amorphous hafnium yttrium oxynitride (Hf0.79Y0.21O1.676N0.146) | r²SCAN+rVV10 (remark: a learned potential made the glass; this method failed its lab check; its conductivities tend to be low) | Allen-Feldman thermal conductivity at 600 K: 0.991 W m⁻¹ K⁻¹
amorphous Sr50Si30Al20 oxide | a learned potential | mass density: 3.638 g cm⁻³ | number density of atoms: 65.709 atoms/nm³ | average cation CN: 5.444
amorphous Te0.89Sb0.11 | r²SCAN+rVV10 (remark: a learned potential made the glass) | cv (harmonic, 500 K): 0.195 J/(g K) | cv (harmonic, 600 K): 0.195 J/(g K)
amorphous Co80Hf20 | r2SCAN meta-GGA (remark: a learned potential made the glass) | cv (harmonic, 100 K): 0.185 J/(g K) | cv (harmonic, 150 K): 0.236 J/(g K) | cv (harmonic, 200 K): 0.261 J/(g K) | cv (harmonic, 250 K): 0.274 J/(g K) | cv (harmonic, 300 K): 0.282 J/(g K) | cv (harmonic, 400 K): 0.290 J/(g K)
amorphous Ge68Ti22Si10 oxide | r2SCAN meta-GGA (remark: a learned potential made the glass) | dielectric constant κ (static): 7.133
amorphous Te0.43Ge0.26Se0.24Ag0.07 | r²SCAN+rVV10 (remark: a learned potential made the glass; this method failed its lab check; its conductivities tend to be low) | Allen–Feldman thermal conductivity κAF at 300 K: 0.146 W m⁻¹ K⁻¹ | α(300 K): 0.112 mm²/s
amorphous aluminum-magnesium-oxygen (28.6 at.% Al, 14.3 at.% Mg and 57.1 at.% O), Sb_Al center, arithmetic mean over sites | HSE06 hybrid DFT (remark: this method failed its lab check; a learned potential made the glass) | double donor level (2+/+) above Ev: 2.70 eV | double donor level (2+/+) below Ec: 2.47 eV | donor level (+/0) above Ev: 1.88 eV | donor level (+/0) below Ec: 3.29 eV | transition level (2+/0) above Ev: 2.29 eV | transition level (2+/0) below Ec: 2.88 eV
amorphous Se0.91As0.09 | r²SCAN+rVV10 (remark: a learned potential made the glass; this method failed its lab check; its conductivities tend to be low) | Allen-Feldman thermal conductivity at 100 K: 0.120 W m⁻¹ K⁻¹ | Allen-Feldman thermal conductivity at 150 K: 0.126 W m⁻¹ K⁻¹ | Allen-Feldman thermal conductivity at 200 K: 0.128 W m⁻¹ K⁻¹ | Allen-Feldman thermal conductivity at 250 K: 0.129 W m⁻¹ K⁻¹ | Allen-Feldman thermal conductivity at 400 K: 0.131 W m⁻¹ K⁻¹ | Allen-Feldman thermal conductivity at 500 K: 0.131 W m⁻¹ K⁻¹